Sr-Ca-Au compound SrCa2Au in P4mm by PBEsol => resistivity times mean free path, ρλ (mean over directions) 19.79 10⁻¹⁶ Ω m², resistivity times mean free path, ρλ (in the basal plane) 20.33 10⁻¹⁶ Ω m², resistivity times mean free path, ρλ (along c) 18.80 10⁻¹⁶ Ω m², Poisson's ratio (Hill average) 0.274, longitudinal speed of sound in a polycrystal 3.130 km/s, transverse speed of sound in a polycrystal 1.747 km/s
Sr2MgAl in R3m by PBEsol => resistivity times mean free path, ρλ (mean over directions) 21.03 10⁻¹⁶ Ω m², resistivity times mean free path, ρλ (in the basal plane) 23.75 10⁻¹⁶ Ω m², resistivity times mean free path, ρλ (along c) 17.10 10⁻¹⁶ Ω m², Poisson's ratio (Hill average) 0.228, longitudinal speed of sound in a polycrystal 3.426 km/s, transverse speed of sound in a polycrystal 2.033 km/s
Hf-Mo compound HfMo3 in P4/mmm by PBEsol => resistivity times mean free path, ρλ (mean over directions) 6.652 10⁻¹⁶ Ω m², resistivity times mean free path, ρλ (in the basal plane) 6.609 10⁻¹⁶ Ω m², resistivity times mean free path, ρλ (along c) 6.740 10⁻¹⁶ Ω m², Poisson's ratio (Hill average) 0.334, longitudinal speed of sound in a polycrystal 5.333 km/s, transverse speed of sound in a polycrystal 2.661 km/s
Hf-Rh-Cu-Zn compound HfRhCuZn in I-4m2 by PBEsol => resistivity times mean free path, ρλ (mean over directions) 34.90 10⁻¹⁶ Ω m², resistivity times mean free path, ρλ (in the basal plane) 27.36 10⁻¹⁶ Ω m², resistivity times mean free path, ρλ (along c) 77.71 10⁻¹⁶ Ω m², Poisson's ratio (Hill average) 0.391
Ta-Rh-Ni compound TaRh2Ni in P4/mmm by PBEsol => resistivity times mean free path, ρλ (mean over directions) 9.882 10⁻¹⁶ Ω m², resistivity times mean free path, ρλ (in the basal plane) 9.281 10⁻¹⁶ Ω m², resistivity times mean free path, ρλ (along c) 11.35 10⁻¹⁶ Ω m², Poisson's ratio (Hill average) 0.287, longitudinal speed of sound in a polycrystal 5.778 km/s, transverse speed of sound in a polycrystal 3.159 km/s
Ba-Ca-Al compound Ba2CaAl in P4/mmm by PBEsol => resistivity times mean free path, ρλ (mean over directions) 27.48 10⁻¹⁶ Ω m², resistivity times mean free path, ρλ (in the basal plane) 22.63 10⁻¹⁶ Ω m², resistivity times mean free path, ρλ (along c) 48.17 10⁻¹⁶ Ω m², Poisson's ratio (Hill average) 0.220, longitudinal speed of sound in a polycrystal 2.981 km/s, transverse speed of sound in a polycrystal 1.786 km/s
Sc-Hf-Zn-Sn compound ScHfZnSn in P4mm by PBEsol => resistivity times mean free path, ρλ (mean over directions) 12.33 10⁻¹⁶ Ω m², resistivity times mean free path, ρλ (in the basal plane) 10.66 10⁻¹⁶ Ω m², resistivity times mean free path, ρλ (along c) 17.96 10⁻¹⁶ Ω m², Poisson's ratio (Hill average) 0.335, longitudinal speed of sound in a polycrystal 3.985 km/s, transverse speed of sound in a polycrystal 1.987 km/s
Sr-Ag compound Sr4Ag in Pm-3m by PBEsol => resistivity times mean free path, ρλ (mean over directions) 32.60 10⁻¹⁶ Ω m², Poisson's ratio (Hill average) 0.251, longitudinal speed of sound in a polycrystal 3.122 km/s, transverse speed of sound in a polycrystal 1.801 km/s, elastic Debye temperature 165.1 K
Y-Ag-Cu compound YAgCu in I4mm by PBEsol => resistivity times mean free path, ρλ (mean over directions) 14.35 10⁻¹⁶ Ω m², resistivity times mean free path, ρλ (in the basal plane) 13.18 10⁻¹⁶ Ω m², resistivity times mean free path, ρλ (along c) 17.46 10⁻¹⁶ Ω m², Poisson's ratio (Hill average) 0.344, longitudinal speed of sound in a polycrystal 4.155 km/s, transverse speed of sound in a polycrystal 2.028 km/s
Al-Y-Sn compound AlYSn2 in I4/mmm by PBEsol => resistivity times mean free path, ρλ (mean over directions) 13.98 10⁻¹⁶ Ω m², resistivity times mean free path, ρλ (in the basal plane) 13.14 10⁻¹⁶ Ω m², resistivity times mean free path, ρλ (along c) 16.02 10⁻¹⁶ Ω m², Poisson's ratio (Hill average) 0.280, longitudinal speed of sound in a polycrystal 4.236 km/s, transverse speed of sound in a polycrystal 2.343 km/s
Ti2SbS in R3m by PBEsol => resistivity times mean free path, ρλ (mean over directions) 12.58 10⁻¹⁶ Ω m², resistivity times mean free path, ρλ (in the basal plane) 11.97 10⁻¹⁶ Ω m², resistivity times mean free path, ρλ (along c) 14.00 10⁻¹⁶ Ω m², Poisson's ratio (Hill average) 0.260, longitudinal speed of sound in a polycrystal 6.025 km/s, transverse speed of sound in a polycrystal 3.432 km/s
MoIr2Cu in I4/mmm by PBEsol => resistivity times mean free path, ρλ (mean over directions) 9.423 10⁻¹⁶ Ω m², resistivity times mean free path, ρλ (in the basal plane) 10.59 10⁻¹⁶ Ω m², resistivity times mean free path, ρλ (along c) 7.718 10⁻¹⁶ Ω m², Poisson's ratio (Hill average) 0.318, longitudinal speed of sound in a polycrystal 5.421 km/s, transverse speed of sound in a polycrystal 2.802 km/s